Calculated properties

With PBEsol on r²SCAN geometries, we obtain for Sb diffusing by the vacancy mechanism in NZr (space group Fm-3m, No. 225) (on Zr's site, paired with a vacancy of Zr, rich limits set by the pure elements or spontaneous vacancies, ignoring other compounds) (remark: the same calculation in r2SCAN missed its lab check; diffusion in real samples may be far faster) an activation energy of diffusion with equilibrium vacancies, Zr-rich of 6.96 eV and an activation energy of diffusion with equilibrium vacancies, N-rich of 3.99 eV.

With optB86b-vdW on r²SCAN geometries, we obtain for In diffusing by the vacancy mechanism in AlCTi2 (space group P6_3/mmc, No. 194) (on Al's site, paired with a vacancy of Al) (remark: the same calculation in r2SCAN missed its lab check; diffusion in real samples may be far faster) an equilibrium-vacancy diffusion activation energy with μ_Al set to bulk Al of 3.70 eV.

Calculations on Be diffusing by the vacancy mechanism in AlOs (space group Pm-3m, No. 221) (on Al's site, paired with a vacancy of Al, rich limits set by the pure elements or spontaneous vacancies, ignoring other compounds) with PBEsol on r²SCAN geometries (remark: the same calculation in r2SCAN missed its lab check; an upper bound; diffusion in real samples may be far faster) yield an activation energy of diffusion with equilibrium vacancies, Os-rich of 5.91 eV and an activation energy of diffusion with equilibrium vacancies, Al-rich of 6.62 eV.

With r2SCAN meta-GGA, we obtain for Ir diffusing by the vacancy mechanism in CHf (space group Fm-3m, No. 225) (on C's site, paired with a vacancy of C, rich limits set by the pure elements or spontaneous vacancies, ignoring other compounds) (remark: this method missed its lab check; diffusion in real samples may be far faster) an activation energy of diffusion with equilibrium vacancies, Hf-rich of 3.17 eV and an activation energy of diffusion with equilibrium vacancies, C-rich of 4.62 eV.

With RPBE on r²SCAN geometries, we obtain for Sb diffusing by the vacancy mechanism in Ta (space group Im-3m, No. 229) (on Ta's site, paired with a vacancy of Ta) (remark: the same calculation in r2SCAN missed its lab check on differences between solutes) an activation energy of diffusion with equilibrium vacancies of 3.43 eV and an Ea for diffusion at constant cv of 0.48 eV.

With RPBE on r²SCAN geometries, we obtain for Os diffusing by the vacancy mechanism in AlRh (space group Pm-3m, No. 221) (starting from Os on Al's site and a vacancy of Al, whose lowest pair has Os moved to Rh's site, rich limits set by the pure elements or spontaneous vacancies, ignoring other compounds) (remark: the same calculation in r2SCAN missed its lab check; an upper bound; diffusion in real samples may be far faster) an activation energy of diffusion with equilibrium vacancies, Rh-rich of 1.72 eV and an activation energy of diffusion with equilibrium vacancies, Al-rich of 3.31 eV.

With optB86b-vdW on r²SCAN geometries, we obtain for Ir diffusing by the vacancy mechanism in NiSi (space group Pnma, No. 62) (starting from Ir on Si's site and a vacancy of Si, whose lowest pair has Ir moved to Ni's site, axes b < a < c, rich limits set by the pure elements or spontaneous vacancies, ignoring other compounds) (remark: the same calculation in r2SCAN missed its lab check; diffusion in real samples may be far faster) an activation energy of diffusion with equilibrium vacancies, Ni-rich of 1.32 eV and an activation energy of diffusion with equilibrium vacancies, Si-rich of 2.30 eV.

Calculations on K diffusing by the vacancy mechanism in AlRu (space group Pm-3m, No. 221) (on Ru's site, paired with a vacancy of Ru, rich limits set by the pure elements or spontaneous vacancies, ignoring other compounds) with optB86b-vdW on r²SCAN geometries (remark: the same calculation in r2SCAN missed its lab check; may not be converged with the cell's size; an upper bound; diffusion in real samples may be far faster) yield an activation energy of diffusion with equilibrium vacancies, Ru-rich of 3.45 eV and an activation energy of diffusion with equilibrium vacancies, Al-rich of 2.19 eV.

Calculations on Os diffusing by the vacancy mechanism in RuTi (space group Pm-3m, No. 221) (on Ru's site, paired with a vacancy of Ru, rich limits set by the pure elements or spontaneous vacancies, ignoring other compounds) with optB86b-vdW on r²SCAN geometries (remark: the same calculation in r2SCAN missed its lab check; diffusion in real samples may be far faster) yield an activation energy of diffusion with equilibrium vacancies, Ru-rich of 7.54 eV and an activation energy of diffusion with equilibrium vacancies, Ti-rich of 6.02 eV.

With optB86b-vdW on r²SCAN geometries, we obtain for Ta diffusing by the vacancy mechanism in Al3Ru2 (space group I4/mmm, No. 139) (on Al's site, paired with a vacancy of Al, rich limits set by the pure elements or spontaneous vacancies, ignoring other compounds) (remark: the same calculation in r2SCAN missed its lab check; a lower, disordered structure isn't counted; diffusion in real samples may be far faster) an activation energy of diffusion with equilibrium vacancies, Ru-rich of 3.19 eV and an activation energy of diffusion with equilibrium vacancies, Al-rich of 4.30 eV.

With PBEsol on r²SCAN geometries, we obtain for Au diffusing by the vacancy mechanism in NV (space group P-6m2, No. 187) (on N's site, paired with a vacancy of N, rich limits set by the pure elements or spontaneous vacancies, ignoring other compounds) (remark: the same calculation in r2SCAN missed its lab check; an upper bound; diffusion in real samples may be far faster) an activation energy of diffusion with equilibrium vacancies, V-rich of 3.68 eV and an activation energy of diffusion with equilibrium vacancies, N-rich of 6.44 eV.

Calculations on Mg diffusing by the vacancy mechanism in CMo2 (space group Pbcn, No. 60) (on Mo's site, paired with a vacancy of Mo, axes a < c < b, rich limits set by the pure elements or spontaneous vacancies, ignoring other compounds) with optB86b-vdW on r²SCAN geometries (remark: the same calculation in r2SCAN missed its lab check; diffusion in real samples may be far faster) yield an activation energy of diffusion with equilibrium vacancies, Mo-rich of 5.37 eV and an activation energy of diffusion with equilibrium vacancies, C-rich of 5.09 eV.